Simulation summary

Within DFT (PBEsol), Al3As2P (P3m1, no. 156) (at 3 gigapascals) is found to have an average volume per atom of 21 Å3/atom.

BiScSb2S6 (R3m) was studied in DFT-LDA, where its calculated band gap equals 0.5 eV.

Within AM05, Ta2Mn2Ir3Rh (Fmmm) is found to have an average DOS within approximately ±0.2 eV of the Fermi level of 0.884 states/eV per atom, a spin polarisation near the Fermi level of -20.25 % and a maximum site-projected spin moment of 2.816 Bohr magnetons.

Within SCAN, SeZr2 (P63/mmc, no. 194) is found to have an average DOS within approximately ±0.2 eV of the Fermi level of 0.516 states/eV per atom.